BaAl₂O(BO₃)₂ in R32 was studied in diffusion Monte Carlo on cohesion (with LDA's fixed nodes), where its DMC cohesive energy equals 6.45 eV atom⁻¹. TaSCl in P31m was studied in r2SCAN+rVV10, where its mean atomic volume equals 20 Å^3/atom. Within r2SCAN, Li2AgBiO4 in C2/c is found to have a ρ of 6.46 g cm⁻³, an E_coh of 3.64 eV atom⁻¹ and a total density of states (TDOS) at EF of 0.04 per eV per atom. TaNiAl in Pnma was studied in r2SCAN, where its K0 equals 191 GPa.